Compound, Symmetry, Case, Theory, Remark, Surface energy [J/m2]
PdCd6, #63, (001) facet, DFT (r2SCAN), -, 0.73
A15 Mo3Pt, #223, (310) facet, DFT (r2SCAN), -, 2.93
Ca3Ga2Sn2SiO12, #142, (211) facet, DFT (r2SCAN), may be polar, 1.79
Mn2Fe5Al, R-3m, (0001) surface, DFT (r2SCAN), -, 2.26
Cu2ZrTe3, #12, (10-1) facet, DFT (PBEsol), -, 0.32
Ba5Bi2O2, #123, (110) facet, DFT (r2SCAN), -, 0.51
Sc2GaP, Cmcm, (010) surface, DFT (r2SCAN), -, 1.00
CaRhAl, #62, (101) facet, DFT (r2SCAN), -, 0.88